First-principles data

LAK on r2SCAN geometries run on Ga2O3 in the amorphous phase, Ga atom (bonded to 4 O; 3.25 Å from the defect) at interstitial H (charge +1; as a hydroxyl; nearest metals Ga at 2.4 Å, Ga at 2.5 Å, Ga at 3.0 Å, Ga at 3.1 Å and Ga at 3.2 Å) (remark: such values missed their lab check; a learned potential made the glass) finished: ⁷¹Ga quadrupole coupling C_Q (eQV_zz/h) = 11.0 MHz
r2SCAN+rVV10 run on hydroxylated α-phase Al2O3(0001) at 15.3 bridging OH per nm², reaction O-H* + (O)2Si(OEt)2* → (O)3Si(OEt)* + EtOH (later ligand exchange; following O-H* + Si(OEt)4 → O-Si(OEt)3* + EtOH and then O-H* + O-Si(OEt)3* → (O)2Si(OEt)2* + EtOH; the grafted Si is bonded to two O of the surface), calculated in a cell of 1.37 square nanometers (remark: this method missed its lab check on barriers) finished: energy barrier = 1.22 eV, reverse energy barrier from the product state before desorption = 0.61 eV
RPBE//rev-vdW-DF2 run on the reaction TiCpCl2* → TiCpCl* + Cl* on Si/Ti-terminated C54-TiSi2(131) (axes a < b < c) finished: transition-state energy relative to the adsorbed reactant = 0.52 eV
hybrid DFT (HSE06) run on wurtzite ZnO, platinum substitutional on zinc (PtZn), total magnetic moment 1 μB for q = +1 and 0 μB for q = 0 (remark: the spin is unsure; such values missed their lab check) finished: emission FWHM at 0 K for hole capture in charge state 0 = 0.41 eV